DFT results

formula  space group  case  theory  remark  surface energy γ relative to the bulk crystal and gas-phase H₂ [J m⁻²]
SnSi2Ge3  Imm2  (010) surface, 12.1 Å film, hydrogen-capped  PBE  -  0.216
SiGe  C2/m  (001) surface, H-terminated 6.7 Å slab  SevenNet-l3i5 (machine-learned potential)  -  0.479
4H-Ge  P6₃/mmc  (10-10) surface, H-terminated 10.4 Å slab  PBEsol  -  0.315
R8 Si  R-3  (10-10) surface, 8.9 Å film, hydrogen-capped  LDA  doubtful: it includes the strain energy of another functional's geometry  0.060
SnGe  Pmna  (100) surface, H-terminated 8.6 Å slab  PBEsol  -  0.356
Si₂GeSn  P3m1  (11-20) surface, H-terminated 4.1 Å slab  PBE  -  0.207
C  Fd-3m  (110) surface, H-terminated 5.0 Å slab  PBEsol  -  -0.817
SnSi₂  I4₁/amd  (101) surface, H-terminated 4.0 Å slab  AM05  doubtful: it includes the strain energy of another functional's geometry  0.142
SiSn  Amm2  (010) surface, 12.7 Å film, hydrogen-capped  LDA  doubtful: it includes the strain energy of another functional's geometry  0.235
α-Sn  Fd-3m  (110) surface, 9.4 Å film, hydrogen-capped  PBE  -  0.451
4H-SiC  -  (10-10) surface, H-terminated 5.4 Å slab  PET-MAD-S 1.6+D3(BJ) (machine-learned potential)  -  0.282
Sn₂GeSi  R3m  (11-20) surface, H-terminated 8.5 Å slab  PBEsol  -  0.150
GeSi₃  P2₁/m  (010) surface, H-terminated 7.8 Å slab  SevenNet-0 (machine-learned potential)  -  0.032
Si3GeSn2  Imm2  (100) surface, 6.1 Å film, hydrogen-capped  PET-OMat-S (machine-learned potential)  -  0.115
zinc-blende SnC  F-43m  (110) surface, 3.6 Å film, hydrogen-capped  PBE+D3  doubtful: it includes the strain energy of another functional's geometry  -0.151